Simulation summary

When SnGeSiS6 (No. 1) (spin-paired calculation) is calculated with r2SCAN+rVV10, the volume is 23.0 Å³ per atom. We ran r²SCAN on Mn4N3 (No. 4) and found that its volume is 10.4 Å³ per atom. We ran r²SCAN on YInN2 (Pna21) and found that its volume is 16.7 Å³ per atom. When Fe4PbPoO9 (No. 26) is calculated with r²SCAN, the volume is 13.7 Å³ per atom. When V2HfSc4Li2N8 (No. 156) is calculated with r²SCAN, the volume is 10.3 Å³ per atom. When PdNi2Co2As (No. 63) is calculated with r²SCAN, the volume is 12.3 Å³ per atom. We ran r2SCAN+rVV10 on Bi3GaAg3Sc (No. 160) and found that its volume is 25.4 Å³ per atom. We ran r²SCAN on GaCo2Sm6 (No. 71) and found that its volume is 25.8 Å³ per atom.